DFT results

Formula	Symmetry	System	Theory	Result
V2PdAuS4	P-3m1, No. 164	-	r2SCAN+SOC	calculated band gap 0.00 eV
Nb3W5	Im-3m	-	PBEsol	Poisson's ratio (Hill average) 0.315; longitudinal speed of sound in a polycrystal 5.234 km/s; transverse speed of sound in a polycrystal 2.719 km/s; elastic Debye temperature 357.6 K
BiAlO3	R3c, No. 161	at the lattice parameters of InAlO3	HSE06	calculated band gap 3.89 eV
carborundum	Imm2, No. 44	-	MEAM (force field)	lowest optical phonon at the zone centre (negative if imaginary) 341.9 cm⁻¹
Ta2Au	Fmmm	-	PBEsol	density of states within about 0.2 eV of the Fermi level 0.612 states/eV per atom; mean Fermi velocity 5.132 10⁵ m/s
ordered Mg0.5Hg0.5Te	P-4m2, No. 115	-0.5% biaxial strain parallel to (001)	vdW-DF3-opt1	energy relative to the unstrained cell 0.189 meV/atom; mean in-plane stress, positive in tension -0.179 GPa
Ag2H6P2IBr	Pm, No. 6	-	optB88-vdW	volume 18.2 Å³/atom
La3InS	Pm-3m	-	HSE06	calculated band gap 0.00 eV